r2SCAN+rVV10 run on P21/c-phase HfO2 doped with molybdenum (6.25% of cation sites), charge-balanced by cation vacancies (3.12% of cation sites), σ = 0, single SQS configuration, Hf29Mo2O64 (remark: not checked against measurements) finished: mean optical permittivity = 4.79
r2SCAN+rVV10 run on germanium-doped ZrO2, monoclinic P21/c polymorph, 9.38% cation-site doping, σ = 0, single SQS configuration, Zr29Ge3O64 (remark: not checked against measurements; the monoclinic phase is strongly distorted) finished: mean optical permittivity = 4.80
r²SCAN run on tetragonal (P42/nmc) phase of ZrO2 doped with Sc on 6.25% of cation sites, with 1.56% of the O sites vacant for charge compensation, on a (111) polar-phase template at 0% epitaxial strain, in its own energetically favored orientation, one Zr30Sc2O63 quasirandom configuration (remark: not checked against measurements) finished: mean optical permittivity = 5.03
r2SCAN+rVV10 run on tetragonal (P42/nmc) phase of HfO2 doped with Nd on 6.25% of cation sites, with 1.56% of the O sites vacant for charge compensation, on a (111) polar-phase template at +2% epitaxial strain, in its own energetically favored orientation, one Hf30Nd2O63 quasirandom configuration (remark: not checked against measurements; the tetragonal cell is distorted, and is tetragonal only on average) finished: mean optical permittivity = 4.67
r²SCAN run on tetragonal (P42/nmc) phase of ZrO2 doped with In on 12.5% of cation sites, with 3.12% of the O sites vacant for charge compensation, σ = 0, single SQS configuration, Zr28In4O62 (remark: not checked against measurements) finished: mean optical permittivity = 4.99
GGA-PBEsol run on tetragonal (P42/nmc) phase of ZrO2 doped with Sr on 3.12% of cation sites, with 1.56% of the O sites vacant for charge compensation, on a (001) polar-phase template at +1% epitaxial strain, in its own energetically favored orientation, one Zr31SrO63 quasirandom configuration (remark: not checked against measurements; the tetragonal cell is distorted, and is tetragonal only on average) finished: mean optical permittivity = 5.39
r2SCAN+rVV10 run on La/F co-substituted polar orthorhombic ZrO2, La at 12.5% of the cation sublattice and F at 6.25% of the anion sublattice, σ = 0, single SQS configuration, Zr28La4O60F4 (remark: not checked against measurements) finished: mean optical permittivity = 4.83